Simulation summary

With TASK, we obtain for RaAg2GeO4 (I222) a calculated difference between the minimum direct gap and the fundamental gap with the TASK functional of 1.01 eV. With TASK, we obtain for WAs2Te2 (R3m) a calculated difference between the minimum direct gap and the fundamental gap with the TASK functional of 0.22 eV. With TASK, we obtain for NaLi2In3Se3S3 (I212121) a calculated difference between the minimum direct gap and the fundamental gap with the TASK functional of 0.00 eV. Calculations on ZrNbWO6(AsO4) (P4_2) with TASK yield a calculated difference between the minimum direct gap and the fundamental gap with the TASK functional of 0.03 eV. With TASK, we obtain for La3Ti2Ge2Si2N11 (Pba2) a calculated difference between the minimum direct gap and the fundamental gap with the TASK functional of 0.19 eV. Calculations on SnO (R3) with TASK yield a calculated difference between the minimum direct gap and the fundamental gap with the TASK functional of 0.19 eV. With TASK, we obtain for NaCaMgSbSe (P3m1) a calculated difference between the minimum direct gap and the fundamental gap with the TASK functional of 0.84 eV. With TASK, we obtain for CuSc2InS4 (R3m) a calculated difference between the minimum direct gap and the fundamental gap with the TASK functional of 0.52 eV. With TASK, we obtain for MoSiP2S (P3m1) a calculated difference between the minimum direct gap and the fundamental gap with the TASK functional of 0.69 eV. With TASK, we obtain for MgBeSe2 (P-4m2) a calculated difference between the minimum direct gap and the fundamental gap with the TASK functional of 0.00 eV. With TASK, we obtain for Y2S3 (Pnma) a calculated difference between the minimum direct gap and the fundamental gap with the TASK functional of 0.00 eV. Calculations on ScSbO3 (Pnma) with TASK yield a calculated difference between the minimum direct gap and the fundamental gap with the TASK functional of 0.21 eV. Calculations on LaYSb2Se6 (P2_1/c) with TASK yield a calculated difference between the minimum direct gap and the fundamental gap with the TASK functional of 0.00 eV. Calculations on Al2SnO5 (Cmcm) with TASK yield a calculated difference between the minimum direct gap and the fundamental gap with the TASK functional of 0.07 eV. With TASK, we obtain for RbKPdP2 (Cmcm) a calculated difference between the minimum direct gap and the fundamental gap with the TASK functional of 0.07 eV. Calculations on AgNbO3 (R3c) with TASK yield a calculated difference between the minimum direct gap and the fundamental gap with the TASK functional of 0.08 eV.